Calculated properties

amorphous Si54Al46 oxynitride with 41% N
functional: r²SCAN+rVV10
remark: a learned potential made the glass; this method failed its lab check; its conductivities tend to be low
AF thermal conductivity at 600 K: 1.56 W/(m K)

Ge₃₅Si₂₆Se₃₉ glass
functional: r²SCAN+rVV10
remark: a learned potential made the glass; this method failed its lab check; its conductivities tend to be low
AF thermal conductivity at 100 K: 0.190 W/(m K)
AF thermal conductivity at 150 K: 0.208 W/(m K)
AF thermal conductivity at 200 K: 0.216 W/(m K)
AF thermal conductivity at 250 K: 0.221 W/(m K)
AF thermal conductivity at 400 K: 0.226 W/(m K)
AF thermal conductivity at 500 K: 0.227 W/(m K)

amorphous Al60Si22Ti18 oxide
functional: r²SCAN+rVV10
remark: a learned potential made the glass; this method failed its lab check; its conductivities tend to be low
AF thermal conductivity at 600 K: 1.45 W/(m K)

(GeO₂)₀.₃₅₁(In₂O₃)₀.₁₇(SnO₂)₀.₃₃₉(ZnO)₀.₁₄ glass
functional: r²SCAN+rVV10
remark: a learned potential made the glass; this method failed its lab check; its conductivities tend to be low
AF thermal conductivity at 600 K: 0.800 W/(m K)

amorphous Ge30S40Se30
functional: r²SCAN+rVV10
remark: a learned potential made the glass; this method failed its lab check; its conductivities tend to be low
AF thermal conductivity at 100 K: 0.139 W/(m K)
AF thermal conductivity at 150 K: 0.152 W/(m K)
AF thermal conductivity at 200 K: 0.159 W/(m K)
AF thermal conductivity at 250 K: 0.163 W/(m K)
AF thermal conductivity at 400 K: 0.168 W/(m K)
AF thermal conductivity at 500 K: 0.169 W/(m K)

amorphous Sb22Te78
functional: r²SCAN+rVV10
remark: a learned potential made the glass; this method failed its lab check; its conductivities tend to be low
AF thermal conductivity at 600 K: 0.162 W/(m K)

P₁₄Te₃₉Se₄₇ glass
functional: r²SCAN+rVV10
remark: a learned potential made the glass; this method failed its lab check; its conductivities tend to be low
AF thermal conductivity at 100 K: 0.125 W/(m K)
AF thermal conductivity at 150 K: 0.129 W/(m K)
AF thermal conductivity at 200 K: 0.131 W/(m K)
AF thermal conductivity at 250 K: 0.132 W/(m K)
AF thermal conductivity at 400 K: 0.133 W/(m K)
AF thermal conductivity at 500 K: 0.133 W/(m K)

(SiO₂)₀.₆₇₅(B₂O₃)₀.₁₅₁(GeO₂)₀.₁₂(Li₂O)₀.₀₅₄ glass
functional: r²SCAN+rVV10
remark: a learned potential made the glass; this method failed its lab check; its conductivities tend to be low
AF thermal conductivity at 100 K: 0.409 W/(m K)
AF thermal conductivity at 150 K: 0.548 W/(m K)
AF thermal conductivity at 200 K: 0.642 W/(m K)
AF thermal conductivity at 250 K: 0.710 W/(m K)
AF thermal conductivity at 400 K: 0.835 W/(m K)
AF thermal conductivity at 500 K: 0.883 W/(m K)